Calculated properties

| crystal | symmetry | functional | result |
|---|---|---|---|
| HfFeSi | Pnma | DFT-r2SCAN | Hf 5d orbital occupancy per atom 3.3; E_F-referenced center of mass of the occupied Hf 5d partial DOS -2.72 eV; Fe 3d orbital occupancy per atom 6.8; E_F-referenced center of mass of the occupied Fe 3d partial DOS -2.63 eV; Si 3p orbital occupancy per atom 3.2; E_F-referenced center of mass of the occupied Si 3p partial DOS -3.68 eV |
| Ti2V2Ni | I4/mmm | DFT-r2SCAN | Ti 3d orbital occupancy per atom 3.0; E_F-referenced center of mass of the occupied Ti 3d partial DOS -1.78 eV; V 3d orbital occupancy per atom 4.0; E_F-referenced center of mass of the occupied V 3d partial DOS -1.44 eV; Ni 3d orbital occupancy per atom 8.8; E_F-referenced center of mass of the occupied Ni 3d partial DOS -2.53 eV |
| Ba4SI4 | C2/m | r²SCAN+rVV10 | Ba 5p orbital occupancy per atom 6.0; E_F-referenced center of mass of the occupied Ba 5p partial DOS -15.04 eV; S 3p orbital occupancy per atom 5.4; E_F-referenced center of mass of the occupied S 3p partial DOS -4.07 eV; I 5p orbital occupancy per atom 5.7; E_F-referenced center of mass of the occupied I 5p partial DOS -4.99 eV |
| Au3In2 | P-3m1 | DFT-r2SCAN | Au 5d orbital occupancy per atom 9.6; E_F-referenced center of mass of the occupied Au 5d partial DOS -4.84 eV; In 5s orbital occupancy per atom 1.3; E_F-referenced center of mass of the occupied In 5s partial DOS -5.83 eV; In 5p orbital occupancy per atom 2.2; E_F-referenced center of mass of the occupied In 5p partial DOS -3.78 eV |
| C4H22Cl3NdO10 | P-1 | r²SCAN+rVV10 | Nd 5d orbital occupancy per atom 1.1; mean energy of the filled neodymium 5d states measured from the valence band edge -3.39 eV; H 1s orbital occupancy per atom 0.5; mean energy of the filled hydrogen 1s states measured from the valence band edge -5.82 eV; C 2p orbital occupancy per atom 2.6; mean energy of the filled carbon 2p states measured from the valence band edge -4.83 eV |
| YMnAl4 | Pmma | DFT-r2SCAN | Y 4d orbital occupancy per atom 2.2; E_F-referenced center of mass of the occupied Y 4d partial DOS -2.37 eV; Mn 3d orbital occupancy per atom 6.0; E_F-referenced center of mass of the occupied Mn 3d partial DOS -2.10 eV; Al 3p orbital occupancy per atom 2.2; E_F-referenced center of mass of the occupied Al 3p partial DOS -3.45 eV |
| Ba6Pd2PtAu | R3 | DFT-r2SCAN | Au 5d orbital occupancy per atom 9.9; E_F-referenced center of mass of the occupied Au 5d partial DOS -4.67 eV |
| BaAg2SnSb2 | P-3m1 | r²SCAN+rVV10 | Sn 5p orbital occupancy per atom 2.2; E_F-referenced center of mass of the occupied Sn 5p partial DOS -3.72 eV; Sb 5s orbital occupancy per atom 1.7; E_F-referenced center of mass of the occupied Sb 5s partial DOS -9.27 eV; Sb 5p orbital occupancy per atom 4.1; E_F-referenced center of mass of the occupied Sb 5p partial DOS -2.47 eV |
| In3SiF7 | Cm | r²SCAN+rVV10 | F 2p orbital occupancy per atom 5.6; mean energy of the filled fluorine 2p states measured from the valence band edge -5.37 eV |
| Ag2CuBr2Cl | Cmc2_1 | r²SCAN+rVV10 | Cl 3p orbital occupancy per atom 5.6; mean energy of the filled chlorine 3p states measured from the valence band edge -4.81 eV |
| Co2GeO4 | R-3m | r²SCAN+U | Co 3d orbital occupancy per atom 7.2; mean energy of the filled cobalt 3d states measured from the valence band edge -2.75 eV; Ge 4s orbital occupancy per atom 0.6; mean energy of the filled germanium 4s states measured from the valence band edge -8.44 eV; Ge 4p orbital occupancy per atom 1.0; mean energy of the filled germanium 4p states measured from the valence band edge -5.39 eV |
| cadmium monoxide (CdO) | P6_3/m | DFT-r2SCAN | Cd 4d orbital occupancy per atom 9.9; mean energy of the filled cadmium 4d states measured from the valence band edge -6.54 eV; O 2p orbital occupancy per atom 5.3; mean energy of the filled oxygen 2p states measured from the valence band edge -1.89 eV |
| Ce3Rh4Si4 | Immm | DFT-r2SCAN | Si 3p orbital occupancy per atom 2.7; E_F-referenced center of mass of the occupied Si 3p partial DOS -3.20 eV |
| C5H7BrO2 | P2_12_12_1 | r²SCAN+rVV10 | Br 4p orbital occupancy per atom 5.1; mean energy of the filled bromine 4p states measured from the valence band edge -1.81 eV |
| Li3Sr2C6O6N6F | P6_3/m | DFT-r2SCAN | C 2p orbital occupancy per atom 1.7; mean energy of the filled carbon 2p states measured from the valence band edge -6.13 eV; O 2p orbital occupancy per atom 4.8; mean energy of the filled oxygen 2p states measured from the valence band edge -2.84 eV; N 2p orbital occupancy per atom 3.9; mean energy of the filled nitrogen 2p states measured from the valence band edge -3.23 eV |
| CaPtGeSi | Cmcm | DFT-r2SCAN | Si 3p orbital occupancy per atom 3.0; E_F-referenced center of mass of the occupied Si 3p partial DOS -4.17 eV |
| HfTi2NiPd3As4 | Pm | DFT-r2SCAN | Pd 4d orbital occupancy per atom 9.1; E_F-referenced center of mass of the occupied Pd 4d partial DOS -3.96 eV; As 4s orbital occupancy per atom 1.6; E_F-referenced center of mass of the occupied As 4s partial DOS -12.16 eV; As 4p orbital occupancy per atom 3.8; E_F-referenced center of mass of the occupied As 4p partial DOS -4.30 eV |
| ScMoB4 | Immm | DFT-r2SCAN | Sc 3d orbital occupancy per atom 2.0; E_F-referenced center of mass of the occupied Sc 3d partial DOS -3.95 eV; Mo 4d orbital occupancy per atom 5.1; E_F-referenced center of mass of the occupied Mo 4d partial DOS -3.73 eV; B 2p orbital occupancy per atom 2.5; E_F-referenced center of mass of the occupied B 2p partial DOS -5.35 eV |
| AgBi(CO3)2 | C2/c | DFT-r2SCAN | C 2p orbital occupancy per atom 1.4; mean energy of the filled carbon 2p states measured from the valence band edge -6.72 eV; O 2p orbital occupancy per atom 4.8; mean energy of the filled oxygen 2p states measured from the valence band edge -4.05 eV |
| CaGa2Ge | Pnma | DFT-r2SCAN | Ge 4p orbital occupancy per atom 2.9; E_F-referenced center of mass of the occupied Ge 4p partial DOS -3.70 eV |
| YMgPd4Ga2 | R-3m | DFT-r2SCAN | Ga 4p orbital occupancy per atom 2.4; E_F-referenced center of mass of the occupied Ga 4p partial DOS -3.18 eV |
| Y3Ru2Cu | P4/mmm | DFT-r2SCAN | Y 4d orbital occupancy per atom 2.1; E_F-referenced center of mass of the occupied Y 4d partial DOS -1.97 eV; Ru 4d orbital occupancy per atom 7.5; E_F-referenced center of mass of the occupied Ru 4d partial DOS -1.64 eV; Cu 3d orbital occupancy per atom 9.7; E_F-referenced center of mass of the occupied Cu 3d partial DOS -3.14 eV |
| Y2Pd4InGe3 | P-4m2 | DFT-r2SCAN | In 5p orbital occupancy per atom 2.1; E_F-referenced center of mass of the occupied In 5p partial DOS -3.50 eV; Ge 4s orbital occupancy per atom 1.4; E_F-referenced center of mass of the occupied Ge 4s partial DOS -9.11 eV; Ge 4p orbital occupancy per atom 2.9; E_F-referenced center of mass of the occupied Ge 4p partial DOS -3.35 eV |
| CsLiPdF6 | P312 | DFT-r2SCAN | Cs 5p orbital occupancy per atom 6.0; mean energy of the filled cesium 5p states measured from the valence band edge -4.88 eV; Pd 4d orbital occupancy per atom 7.5; mean energy of the filled palladium 4d states measured from the valence band edge -3.14 eV; F 2p orbital occupancy per atom 5.6; mean energy of the filled fluorine 2p states measured from the valence band edge -2.43 eV |
| La2YMgCo | P4/mmm | DFT-r2SCAN | La 5d orbital occupancy per atom 2.5; E_F-referenced center of mass of the occupied La 5d partial DOS -1.65 eV; La 4f orbital occupancy per atom 0.2; E_F-referenced center of mass of the occupied La 4f partial DOS -1.32 eV; Y 4d orbital occupancy per atom 1.9; E_F-referenced center of mass of the occupied Y 4d partial DOS -1.28 eV |
| Ba4SrInGa5 | P-6m2 | DFT-r2SCAN | Ba 5p orbital occupancy per atom 5.9; E_F-referenced center of mass of the occupied Ba 5p partial DOS -14.30 eV; In 5s orbital occupancy per atom 1.6; E_F-referenced center of mass of the occupied In 5s partial DOS -4.79 eV; In 5p orbital occupancy per atom 3.6; E_F-referenced center of mass of the occupied In 5p partial DOS -0.62 eV |
| Sr3Fe2Cu2As4 | P2/c | DFT-r2SCAN | Fe 3d orbital occupancy per atom 6.6; E_F-referenced center of mass of the occupied Fe 3d partial DOS -3.28 eV; Cu 3d orbital occupancy per atom 9.8; E_F-referenced center of mass of the occupied Cu 3d partial DOS -3.17 eV; As 4s orbital occupancy per atom 1.7; E_F-referenced center of mass of the occupied As 4s partial DOS -11.17 eV |
| CaMgHgCl6 | P-31c | r²SCAN+rVV10 | Hg 5d orbital occupancy per atom 10; mean energy of the filled mercury 5d states measured from the valence band edge -4.96 eV; Cl 3p orbital occupancy per atom 5.7; mean energy of the filled chlorine 3p states measured from the valence band edge -1.54 eV |
| TlCe4S8 | C2/m | r²SCAN+rVV10 | Tl 6s orbital occupancy per atom 1.9; E_F-referenced center of mass of the occupied Tl 6s partial DOS -4.42 eV; Tl 6p orbital occupancy per atom 0.9; Ce 5d orbital occupancy per atom 2.0; Ce 4f orbital occupancy per atom 1.0; E_F-referenced center of mass of the occupied Ce 4f partial DOS -1.37 eV |
| InCrBr3 | P2_1/c | r²SCAN+U+rVV10 | In 5s orbital occupancy per atom 1.9; mean energy of the filled indium 5s states measured from the valence band edge -2.70 eV; In 5p orbital occupancy per atom 0.9; Cr 3d orbital occupancy per atom 4.6; mean energy of the filled chromium 3d states measured from the valence band edge -1.81 eV; Br 4p orbital occupancy per atom 5.4 |
| La2Se2S | Cmc2_1 | r²SCAN+rVV10 | La 5d orbital occupancy per atom 1.8; La 4f orbital occupancy per atom 0.2; mean energy of the filled lanthanum 4f states measured from the valence band edge -1.53 eV; Se 4p orbital occupancy per atom 4.7; mean energy of the filled selenium 4p states measured from the valence band edge -2.03 eV; S 3p orbital occupancy per atom 4.7 |
| Fe2Ni5Rh5 | C2/m | DFT-r2SCAN | Fe 3d orbital occupancy per atom 6.5; E_F-referenced center of mass of the occupied Fe 3d partial DOS -3.45 eV; Ni 3d orbital occupancy per atom 8.7; E_F-referenced center of mass of the occupied Ni 3d partial DOS -2.16 eV; Rh 4d orbital occupancy per atom 8.3; E_F-referenced center of mass of the occupied Rh 4d partial DOS -2.94 eV |